First-principles data

AlOs in #221 by r2SCAN => mean Bader charge on osmium -2.20 e, mean Bader charge on aluminum 2.20 e